crystal	symmetry	method	remark	result	measured
orthorhombic CuAu7	Fmmm, No. 69	r2SCAN meta-GGA	-	mass density 17.73 g/cc; nearest-neighbor distance averaged over all atoms 2.802 Å; a 5.791 Å; cell parameter along the b axis 8.137 Å; cell parameter along the c axis 11.47 Å; Au-site bond length averaged over the 12 nearest neighbours 2.884 Å	-
tetragonal ZnRb2GeTe4	I-42m, No. 121	HSE06 hybrid DFT	-	mass density 4.834 g/cc; nearest-neighbor distance averaged over all atoms 2.856 Å; a 8.899 Å; cell parameter along the c axis 7.108 Å; Te-site bond length averaged over the 2 nearest neighbours 2.660 Å	-
rhombohedral TiSn2Te6	R-3, No. 148	r2SCAN+rVV10	-	mass density 6.345 g/cc; nearest-neighbor distance averaged over all atoms 2.822 Å; a 7.197 Å; cell parameter along the c axis 18.39 Å; Sn-site bond length averaged over the 6 nearest neighbours 2.978 Å	-
orthorhombic dibarium germanate	Pnma, No. 62	HSE06 hybrid DFT	-	mass density 5.724 g/cc; nearest-neighbor distance averaged over all atoms 1.996 Å; a 7.577 Å; cell parameter along the b axis 5.952 Å; cell parameter along the c axis 10.58 Å; average distance between Ge and its 4 nearest neighbours 1.757 Å	density 5.71 g/cm³ (orthorhombic)
HgCu	P-6m2	r2SCAN meta-GGA	-	mass density 12.78 g/cc; nearest-neighbor distance averaged over all atoms 2.730 Å; a 3.101 Å; cell parameter along the c axis 4.122 Å; Hg-site bond length averaged over the 12 nearest neighbours 2.916 Å	-
rhombohedral ZnGeS3	R-3, No. 148	HSE06 hybrid DFT	-	mass density 3.795 g/cc; nearest-neighbor distance averaged over all atoms 2.295 Å; a 6.108 Å; cell parameter along the c axis 19.03 Å; S-site bond length averaged over the 3 nearest neighbours 2.356 Å	-
tetragonal niobium(IV) fluoride	I4/mmm, No. 139	r2SCAN+rVV10	-	mass density 4.350 g/cc; nearest-neighbor distance averaged over all atoms 1.939 Å; a 4.068 Å; cell parameter along the c axis 7.794 Å; Nb-site bond length averaged over the 6 nearest neighbours 1.981 Å	density 4.01 g/cm³ (powder, directly observed density), a = 4.082, c = 8.161 Å (tetragonal)
LaPd2	Fd-3m	r2SCAN meta-GGA	-	mass density 9.727 g/cc; nearest-neighbor distance averaged over all atoms 2.928 Å; a 7.832 Å; Pd-site bond length averaged over the 6 nearest neighbours 2.769 Å	-
RbH2PO3S	Cm	HSE06 hybrid DFT	-	mass density 2.615 g/cc; nearest-neighbor distance averaged over all atoms 1.517 Å; a 6.688 Å; cell parameter along the b axis 6.397 Å; cell parameter along the c axis 6.170 Å; conventional unit cell angle β 107.2 deg	-
trigonal Mg2STe	P3m1, No. 156	r2SCAN meta-GGA	-	mass density 3.102 g/cc; nearest-neighbor distance averaged over all atoms 2.556 Å; a 4.275 Å; cell parameter along the c axis 21.14 Å; Mg-site bond length averaged over the 4 nearest neighbours 2.633 Å	-
hexagonal NaRbS	P-6m2, No. 187	r2SCAN meta-GGA	-	mass density 2.608 g/cc; nearest-neighbor distance averaged over all atoms 2.984 Å; a 4.639 Å; cell parameter along the c axis 4.800 Å; Na-site bond length averaged over the 3 nearest neighbours 2.678 Å	-
NbMoSe3Te	P3m1	r2SCAN+rVV10	-	mass density 6.740 g/cc; nearest-neighbor distance averaged over all atoms 2.601 Å; a 3.437 Å; cell parameter along the c axis 13.33 Å; Nb-site bond length averaged over the 6 nearest neighbours 2.680 Å	-
orthorhombic Al2Ga2N3Sb	Amm2, No. 38	r2SCAN meta-GGA	-	mass density 4.662 g/cc; nearest-neighbor distance averaged over all atoms 1.990 Å; a 3.208 Å; cell parameter along the b axis 7.736 Å; cell parameter along the c axis 10.25 Å; N-site bond length averaged over the 4 nearest neighbours 2.074 Å	-
VTaNbC3	P-3m1	r2SCAN meta-GGA	-	mass density 9.541 g/cc; nearest-neighbor distance averaged over all atoms 2.169 Å; a 3.103 Å; cell parameter along the c axis 15.06 Å; V-site bond length averaged over the 6 nearest neighbours 2.136 Å	-
monoclinic SrRa2SeS2	C2/c, No. 15	DFT (PBEsol)	-	mass density 5.683 g/cc; nearest-neighbor distance averaged over all atoms 3.131 Å; a 7.890 Å; cell parameter along the b axis 13.67 Å; cell parameter along the c axis 7.887 Å; conventional unit cell angle β 110.3 deg	-
rutile chromium(IV) oxide	P42/mnm, No. 136	DFT (PBEsol)	not the ground state	mass density 4.998 g/cc; nearest-neighbor distance averaged over all atoms 1.879 Å; a 4.419 Å; cell parameter along the c axis 2.858 Å; Cr-site bond length averaged over the 6 nearest neighbours 1.888 Å	density 4.89 g/cm³ (tetragonal, 298 K), a = 4.423, c = 2.917 Å (rutile, diffraction)
tetragonal Al2SiSe	I-42d, No. 122	r2SCAN meta-GGA	-	mass density 2.861 g/cc; nearest-neighbor distance averaged over all atoms 2.445 Å; a 5.697 Å; cell parameter along the c axis 11.52 Å; Se-site bond length averaged over the 4 nearest neighbours 2.544 Å	-
P2Se3	P-3m1	r2SCAN+D3(BJ)	-	mass density 4.741 g/cc; nearest-neighbor distance averaged over all atoms 2.544 Å; a 3.608 Å; cell parameter along the c axis 9.283 Å; P-site bond length averaged over the 6 nearest neighbours 2.589 Å	-
orthorhombic RhGe2	Pnnm, No. 58	r2SCAN meta-GGA	-	mass density 8.127 g/cc; nearest-neighbor distance averaged over all atoms 2.485 Å; a 5.927 Å; cell parameter along the b axis 5.965 Å; cell parameter along the c axis 2.869 Å; Rh-site bond length averaged over the 6 nearest neighbours 2.494 Å	-
monoclinic Sn5Si3	Pm, No. 6	r2SCAN meta-GGA	-	mass density 4.839 g/cc; nearest-neighbor distance averaged over all atoms 2.629 Å; a 7.151 Å; cell parameter along the b axis 4.327 Å; cell parameter along the c axis 7.517 Å; conventional unit cell angle β 90.01 deg	-
monoclinic SrGe2Cl6	C2/m, No. 12	r2SCAN+rVV10	-	mass density 3.083 g/cc; nearest-neighbor distance averaged over all atoms 2.604 Å; a 16.16 Å; cell parameter along the b axis 4.120 Å; cell parameter along the c axis 7.232 Å; conventional unit cell angle β 94.28 deg	-
tetragonal Al4InN2As3	I-4m2, No. 119	r2SCAN meta-GGA	-	mass density 4.464 g/cc; nearest-neighbor distance averaged over all atoms 2.192 Å; a 3.709 Å; cell parameter along the c axis 25.71 Å; In-site bond length averaged over the 4 nearest neighbours 2.545 Å	-
hexagonal RhAg3	P63/mmc, No. 194	r2SCAN meta-GGA	-	mass density 10.82 g/cc; nearest-neighbor distance averaged over all atoms 2.826 Å; a 5.702 Å; cell parameter along the c axis 4.649 Å; Ag-site bond length averaged over the 12 nearest neighbours 2.851 Å	-
Ni5Sn	Cmmm	r2SCAN meta-GGA	-	mass density 9.586 g/cc; nearest-neighbor distance averaged over all atoms 2.488 Å; a 3.670 Å; cell parameter along the b axis 10.73 Å; cell parameter along the c axis 3.625 Å; Sn-site bond length averaged over the 12 nearest neighbours 2.598 Å	-